Simulation summary

A (001) film of TiPSe (~12 Å thick, indexed on the ordered crystal's axes) was studied in PBEsol, where its N(E) within ~0.2 eV of E$_F$ equals 0.449 states/eV per atom. Within PBEsol, Zr$_2$WVC$_4$(11$\bar{2}$0) (R3m) (7.9 Å thick layer) is found to have a N(E) within ~0.2 eV of E$_F$ of 0.405 states/eV per atom. Ir$_3$Ga$_2$Al (P4/mmm) was studied in HSE06, where its N(E) within ~0.2 eV of E$_F$ equals 0.199 states/eV per atom. Ti$_2$Rh$_3$Cu(10$\bar{1}$0) (P$\bar{3}$m1) (3.7 Å thick layer) was studied in rev-vdW-DF2, where its N(E) within ~0.2 eV of E$_F$ equals 0.959 states/eV per atom. Within r2SCAN, the (001) surface of Fe3Co2 (I4/mmm) (7.0 Å film) is found to have a N(E) within ~0.2 eV of E$_F$ of 0.922 states/eV per atom, a spin polarization near the Fermi level of -67.91 % and a maximum atom-resolved spin moment of 3.200 μ_B. AgInBi(110) (F$\bar{4}$3m) (12.0 Å thick layer) was studied in r²SCAN+SOC (remark: doubtful), where its N(E) within ~0.2 eV of E$_F$ equals 0.455 states/eV per atom. A (11-20) film of Mg$_4$PtPdGe$_2$ (thickness ≈ 9 Å, Zn substituted for the outermost Mg) was studied in AM05, where its N(E) within ~0.2 eV of E$_F$ equals 0.244 states/eV per atom. Within PBEsol, NiAg$_8$(110) (I4/mmm) (6.0 Å thick layer) is found to have a N(E) within ~0.2 eV of E$_F$ of 0.398 states/eV per atom. Ca$_2$LaAu$_2$ (P4/mbm) was studied in HISS (remark: doubtful), where its N(E) within ~0.2 eV of E$_F$ equals 0.461 states/eV per atom. Within PBEsol, Ta$_2$VSi$_2$(100) (P4/mbm) (6.4 Å thick layer) is found to have a N(E) within ~0.2 eV of E$_F$ of 1.032 states/eV per atom. Within HSE06, a (100) film of Mn4GaAl (about 8 Å thick ({110} on the underlying tetragonal axes), with Si for the outermost Al) is found to have a N(E) within ~0.2 eV of E$_F$ of 0.230 states/eV per atom, a spin polarization near the Fermi level of 9.38 % and a maximum atom-resolved spin moment of 3.819 μ_B. Within PBEsol, MoMnGaC(11$\bar{2}$0) (P$\bar{3}$m1) (7.4 Å thick layer) is found to have a N(E) within ~0.2 eV of E$_F$ of 0.570 states/eV per atom, a spin polarization near the Fermi level of -9.95 % and a maximum atom-resolved spin moment of 2.286 μ_B. ScPd$_6$Ga$_2$(100) (C2/m) (7.6 Å thick layer) was studied in PBEsol, where its N(E) within ~0.2 eV of E$_F$ equals 0.522 states/eV per atom. Ni$_2$AuZn(100) (Pmmn) (4.2 Å thick layer) was studied in LDA, where its N(E) within ~0.2 eV of E$_F$ equals 1.446 states/eV per atom. Within SOGGA, In$_5$Se(010) (Cm) (5.8 Å thick layer) (remark: doubtful) is found to have a N(E) within ~0.2 eV of E$_F$ of 0.358 states/eV per atom. Within PBEsol, CoNi$_4$(10$\bar{1}$1) (R$\bar{3}$m) (6.3 Å thick layer) is found to have a N(E) within ~0.2 eV of E$_F$ of 1.435 states/eV per atom, a spin polarization near the Fermi level of -77.57 % and a maximum atom-resolved spin moment of 1.815 μ_B. IrRhCoCu(11$\bar{2}$0) (P3m1) (4.0 Å thick layer) was studied in optB88-vdW, where its N(E) within ~0.2 eV of E$_F$ equals 1.351 states/eV per atom, its spin polarization near the Fermi level equals -15.89 % and its maximum atom-resolved spin moment equals 1.821 μ_B. Within r2SCAN, a (010) film of CrIrNi (about 8 Å thick (on the ordered crystal's own axes), with Mn for the outermost Cr) (remark: doubtful) is found to have a N(E) within ~0.2 eV of E$_F$ of 0.892 states/eV per atom, a spin polarization near the Fermi level of 29.30 % and a maximum atom-resolved spin moment of 3.655 μ_B. Ti$_5$Rh$_4$Pd(101) (P4/mmm) (11.5 Å thick layer) was studied in r²SCAN+D3(BJ), where its N(E) within ~0.2 eV of E$_F$ equals 0.874 states/eV per atom. The (11-20) surface of BaSrRhGe (R3m) (4.3 Å film) was studied in r²SCAN+SOC (remark: doubtful), where its N(E) within ~0.2 eV of E$_F$ equals 0.795 states/eV per atom. A sheet of WReSe$_4$ (Pmmn) (1 monolayer) was studied in LDA, where its N(E) within ~0.2 eV of E$_F$ equals 0.426 states/eV per atom. Within HSE06, HfVGe(100) (P4/nmm) (14.6 Å thick layer) is found to have a N(E) within ~0.2 eV of E$_F$ of 0.414 states/eV per atom. Within HSE06, FeRh$_2$Al$_3$(110) (P4/mmm) (6.2 Å thick layer) is found to have a N(E) within ~0.2 eV of E$_F$ of 0.252 states/eV per atom, a spin polarization near the Fermi level of -25.36 % and a maximum atom-resolved spin moment of 2.719 μ_B. Within r²SCAN+rVV10, Si2C (I-4m2) is found to have a N(E) within ~0.2 eV of E$_F$ of 0.130 states/eV per atom. Within HSE06, BaAgSi (Immm) is found to have a N(E) within ~0.2 eV of E$_F$ of 0.478 states/eV per atom. SrMgNiGa(11$\bar{2}$0) (R3m) (4.2 Å thick layer) was studied in HSE12s (remark: doubtful), where its N(E) within ~0.2 eV of E$_F$ equals 0.710 states/eV per atom. BaLa$_3$(110) (P4/mmm) (10.5 Å thick layer) was studied in PBEsol, where its N(E) within ~0.2 eV of E$_F$ equals 1.888 states/eV per atom. Y$_2$NiZn(110) (P4/mmm) (4.8 Å thick layer) was studied in PBEsol, where its N(E) within ~0.2 eV of E$_F$ equals 0.937 states/eV per atom. The (100) surface of V7Mo2 (C2/m) (13.5 Å film) was studied in PBEsol, where its N(E) within ~0.2 eV of E$_F$ equals 1.336 states/eV per atom. NiGa$_2$Al (Cmcm) was studied in HSE06, where its N(E) within ~0.2 eV of E$_F$ equals 0.200 states/eV per atom. Within HSE06, Ta$_2$Ge (I4/mcm) is found to have a N(E) within ~0.2 eV of E$_F$ of 0.457 states/eV per atom. Within HSE06, Pt$_2$Te(11$\bar{2}$0) (P6$_3$/mmc) (7.8 Å thick layer) is found to have a N(E) within ~0.2 eV of E$_F$ of 0.380 states/eV per atom.